DFT results

Formula & Space group & System & Theory & Remark & Result \\
\hline
YF3(010) & - & reaction Y(NMe2)3* → Y vacancy + Y(NMe2)3(g) at a top Y atom (originally bonded to 8 F), A = 1.66 nm² per surface cell & RPBE//r2SCAN+rVV10 & not checked against measurements; a state may be metastable & desorption energy of the volatile etch product -0.01 eV \\
amorphous In-Zn oxide (In:Zn = 1:1) & - & O atom (bonded to 2 In and 2 Zn at 1.97 to 2.15 Å), defect-free, quenched sample 4 & r2SCAN with semicore states & such values missed their lab check; a learned potential made the glass; the sign means little, as η is near 1 & ¹⁷O QCC (C_Q) 3.08 MHz \\
α-cristobalite SiO2(101) with 4.9 single silanols per nm² & - & band of the skeletal bend at Hf bonded to three N and two O (mixed with the skeletal bend at N bonded to two C and Hf; torsion of CH3 bonded to N; one mode per cell) at the reacting site after the step O-H* + Hf(NEtMe)4 → O-Hf(NEtMe)3* + HNEtMe, 1.6 nm² cell & r2SCAN+rVV10 & not checked against measurements; the product may have lower forms; less sure, as it couples to atoms that were held & infrared intensity per cell for polarization perpendicular to the surface 3.6 km/mol \\
Mg grown pseudomorphically on TiN(111), with O filling all sites of the next N layer & - & 1 ML coverage & r2SCAN+rVV10 & an idealized termination & work function 3.67 eV; shortest interfacial bond length to substrate O 2.02 angstrom; unsigned Hirshfeld spin moment per atom in the outermost layer 0.00 μB \\
reaction Mo(PhEt)2(g) + 16 H2O2(g) → Mo(s) + 16 CO2(g) + 26 H2(g) & - & PhEt: ethylbenzene & ωB97M-V with measured sublimation enthalpies & this method missed its lab check & ΔH_rxn(298 K) -43.90 eV \\
Mg-doped wurtzite ZnO with Mg on 25% of cation sites & - & fully relaxed, single Zn36Mg12O48 SQS & r2SCAN+rVV10 & not checked against measurements & unit-cell edge length a 3.235 angstrom; lattice parameter c 5.169 angstrom \\
H-terminated 4H-SiC(0001) & - & reaction Al(CH3)3(g) + H* → Al(CH3)2* + CH4(g) (exchange with a surface group; the two bonds swap partners) at a surface Si atom, lateral cell area of 0.98 nm² & transition-state theory on HSE06-D3(BJ)//r2SCAN+rVV10 & not checked against measurements & log10(rate/s⁻¹) per free site from the gas at 1 Torr, 1100 °C -4.3; log10(rate/s⁻¹) per free site from the gas at 1 Torr, 1350 °C -3.6; log10(rate/s⁻¹) per free site from the gas at 1 Torr, 1600 °C -3.0; log10 of the surface reaction rate constant in s⁻¹, starting from the adsorbed state, at 1100 °C 5.2; log10 of the surface reaction rate constant in s⁻¹, starting from the adsorbed state, at 1350 °C 6.0; log10 of the surface reaction rate constant in s⁻¹, starting from the adsorbed state, at 1600 °C 6.7 \\
Ir & Fm-3m & in shear on (110) along [1-10], other stresses relaxed & DFT-PBEsol & the same calculation in r2SCAN missed its lab check; in r2SCAN an instability sets in before the peak & theoretical shear strength at the first true-stress peak 33.1 GPa \\